Computed values

WMoC2 (Pmm2), Nb substituting for Mo, with 25% niobium; DFT (LDA); density of states within about 0.4 eV of the Fermi level: 0.268 states/eV per atom
Ge2N2O(110) surface (Cmc2_1), slab thickness = 4.9 Å; DFT (LDA); electron affinity: 4.81 eV
ZrTa2C3(010) surface (Pmmn), slab thickness = 4.6 Å; rev-vdW-DF2; work function: 3.52 eV
baddeleyite (ZrO2); DFT-PBE; energy of formation: -3.42 eV per atom [lab value: formation enthalpy -258.2 kcal/mol (baddeleyite)]
zinc-blende InP(110) surface (F-43m), slab thickness = 16.6 Å; HSE06@PBE; computed smallest direct gap: 1.655 eV [lab value: bulk InP (F-43m): band gap 1.34 eV (298 K)]
VPtSi (F-43m); DFT-PBEsol; computed band gap: 0.00 eV
Sr2ZrTiO6 (Fm-3m); DFT-PBE; computed band gap: 2.39 eV
PdNi (R-3m), (10-10) surface, 6.1 Å film; DFT (LDA); surface energy: 2.23 J/m²
FeSe (P4/nmm), sheet, 3L; vdW-DF-C09 (remark: doubtful); density of states within about 0.2 eV of the Fermi level: 0.730 states/eV per atom
Cd2HgZn2S5 (Cm); DFT-PBEsol; volume: 22.9 Å³ per atom
TiMoS4 (Pm), sheet, 1L; DFT (LDA); work function: 6.27 eV
Li2SiO3(110) surface (Cmc2_1), slab thickness = 9.3 Å; rigid-ion Morse (force field); surface energy: 0.99 J/m²
Al6Ga2P7Sb (Cm); DFT-PBE; mean electron mass: 0.26 electron masses
W2MoGe2Si4(010) surface (Imm2), slab thickness = 4.9 Å; DFT-r2SCAN (remark: doubtful: it includes the strain energy of another functional's geometry); surface energy: 2.19 J/m²
Ag2CuAl (Cm); DFT-PBEsol; energy of formation: -0.08 eV per atom
BaSrF2I2, sheet; DFT-PBEsol; electron affinity: 2.43 eV
Ga3AlN3As (P3m1); DFT-PBEsol; density of states within about 0.4 eV of the Fermi level: 0.132 states/eV per atom
Cu3Au-type Au3Li(111) surface, slab thickness = 11.5 Å; DFT-PBEsol; surface energy: 1.03 J/m²
Ti3CN2 (I4/mmm), (001) surface, 6.4 Å film; DFT-PBE (remark: doubtful: it includes the strain energy of another functional's geometry); surface energy: 1.10 J/m²
SbNbTe4 (Pmn2_1); DFT-PBEsol; density of states within about 0.4 eV of the Fermi level: 0.542 states/eV per atom
B2 MnPd(110) surface, slab thickness = 8.7 Å; DFT-r2SCAN (remark: not the ground state; doubtful: it includes the strain energy of another functional's geometry); surface energy: 1.38 J/m²
HfNiSi2 (Pmn21); DFT-r2SCAN (remark: doubtful: it includes the strain energy of another functional's geometry); energy of formation: -0.56 eV per atom
TiSiTaC3 (Imm2), neutral missing Ta atom, cell size N_atoms = 30; DFT-PBE; mean outward shift of the defect site's first shell of neighbours: 0.152 Å; largest shift of a host atom: 0.175 Å
Na8Ti3SnO12 (C2); PW91 (remark: doubtful: it includes the strain energy of another functional's geometry); energy of formation: -2.30 eV per atom